Ra2TeF2 (space group I4/mmm)
functional: HLE16
remark: doubtful
hole mass (harmonic mean over directions): 1.014 m_e

Y$_2$CBr$_2$ (space group R-3m, No. 166), 2D form, 2-layer-thick film
functional: optB88-vdW
remark: doubtful
hole mass (harmonic mean over directions): 0.731 m_e

zirconium orthogermanate (space group I4$_1$/amd, No. 141)
functional: SCAN+rVV10
hole mass (harmonic mean over directions): 2.527 m_e

La$_4$Al$_3$GaO$_{12}$ (space group P-1, No. 2)
functional: DFT-r2SCAN
remark: doubtful
hole mass (harmonic mean over directions): 1.552 m_e

Mg$_5$CdSSe$_5$ (space group P31m, No. 157)
functional: DFT-r2SCAN
hole mass (harmonic mean over directions): 0.582 m_e
shear modulus (Hill average): 17.56 GPa
Young's modulus (Hill average): 47.36 GPa
elastic constant C11: 77.08 GPa
elastic constant C12: 43.08 GPa
elastic constant C13: 36.53 GPa

Cd$_4$S$_2$TeSe (space group I-4, No. 82)
functional: DFT-r2SCAN
hole mass (harmonic mean over directions): 0.298 m_e
shear modulus (Hill average): 15.73 GPa
Young's modulus (Hill average): 42.94 GPa
energy of mixing from Cd2SSe and Cd2STe in the I-42d structure: 4.721 meV/atom
Poisson's ratio (Hill average): 0.365
longitudinal speed of sound in a polycrystal: 3.754 km/s

ordered HfS$_{1.5}$Se$_{0.5}$ (space group Pm, No. 6), 2D form, 2-layer-thick film
functional: r²SCAN+D3(BJ)
hole mass (harmonic mean over directions): 0.250 m_e

RuAsSe (space group P2$_1$, No. 4)
functional: DFT-r2SCAN
hole mass (harmonic mean over directions): 0.876 m_e

SnGe6Se5Te2 (space group Imm2)
functional: DFT-r2SCAN
remark: doubtful: the gap is so narrow that the bands may be inverted
hole mass (harmonic mean over directions): 0.109 m_e

La$_4$H$_{11}$F (space group Cm, No. 8)
functional: DFT-PBEsol
hole mass (harmonic mean over directions): 0.400 m_e
energy of mixing from LaF3 and LaH3 in the P63/mmc structure: 6.256 meV/atom

BaCa$_3$Zr$_2$Ti$_2$O$_{12}$ (space group R3m, No. 160)
functional: LAK
hole mass (harmonic mean over directions): 1.484 m_e

Li3WO3F3 (space group R3)
functional: DFT (LDA)
remark: doubtful
hole mass (harmonic mean over directions): 3.149 m_e

BNbO$_4$ (space group F-43m, No. 216)
functional: DFT (LDA)
remark: doubtful
hole mass (harmonic mean over directions): 1.920 m_e

Hf$_3$ZrMn$_4$Rh$_4$Ge$_4$ (space group P-43m, No. 215)
functional: DFT-r2SCAN
hole mass (harmonic mean over directions): 0.266 m_e
energy of mixing from ZrMnRhGe and HfMnRhGe in the F-43m structure: -0.248 meV/atom

FrAuI$_2$Cl (space group I4/mmm, No. 139)
functional: r²SCAN+D4
hole mass (harmonic mean over directions): 0.270 m_e

Li$_2$ReI$_6$ (space group P-31m, No. 162)
functional: r²SCAN+rVV10
remark: not the ground state
hole mass (harmonic mean over directions): 1.190 m_e
largest spin moment on one atom: 2.309 μB

Y$_2$ScH$_3$I$_6$ (space group Cm, No. 8)
functional: r²SCAN+D3(BJ)
hole mass (harmonic mean over directions): 1.333 m_e
shear modulus (Hill average): 16.03 GPa
Young's modulus (Hill average): 40.05 GPa
energy of mixing from ScHI2 and YHI2 in the R3m structure: 7.441 meV/atom
Poisson's ratio (Hill average): 0.249

zinc-blende beryllium polonide (space group F-43m, No. 216)
functional: LAK
hole mass (harmonic mean over directions): 0.184 m_e

NbCl$_3$Br (space group C2/m, No. 12)
functional: DFT (LDA)
remark: doubtful
hole mass (harmonic mean over directions): 6.512 m_e

Mg$_3$BeGe$_4$P$_8$ (space group C2, No. 5)
functional: DFT-r2SCAN
hole mass (harmonic mean over directions): 0.321 m_e
median energy of the optical transitions: 4.698 eV
energy of mixing from MgGeP2 and BeGeP2 in the I-42d structure: 40.01 meV/atom

InAl$_5$Sb$_2$As$_4$ (space group Pm, No. 6)
functional: TPSS
hole mass (harmonic mean over directions): 0.200 m_e

KLiZnTe2 (space group C2/m)
functional: DFT-PBEsol
hole mass (harmonic mean over directions): 0.378 m_e
shear modulus (Hill average): 10.04 GPa
Young's modulus (Hill average): 26.22 GPa
Poisson's ratio (Hill average): 0.305
longitudinal speed of sound in a polycrystal: 2.908 km/s

HgNO$_3$I (space group Pnma, No. 62)
functional: r²SCAN+D3(BJ)
remark: doubtful
hole mass (harmonic mean over directions): 4.090 m_e

silver tetrabromomercurate(II) (space group I-42m, No. 121)
functional: TASK
hole mass (harmonic mean over directions): 1.003 m_e